DFT results

In the lab, bulk AlN (wurtzite, P63mc) shows a band gap of 6.2 eV (300 K, direct). Within PBE, the (10-10) AlN surface (film 13.5 angstroms in thickness) is found to have a calculated band gap of 2.76 eV.
Within PBEsol, WTa (space group Cmmm) is found to have a lattice constant a of 3.207 Å, a lattice constant b of 4.577 Å, a lattice constant c of 4.502 Å, a density of 18.33 g/cm³, a mean distance to the nearest neighbour of 2.764 Å and a shortest distance between two atoms of 2.764 Å.
Within LDA, the (0 1 0) ordered Zr0.5Ti0.5Si2 surface (space group No. 38) (film 5.4 angstroms in thickness) is found to have a work function of 4.34 eV.
Within PBEsol, the (10-10) InAlO3 surface (space group No. 194) (film 8.5 angstroms in thickness) is found to have a surface energy of 1.08 J/m².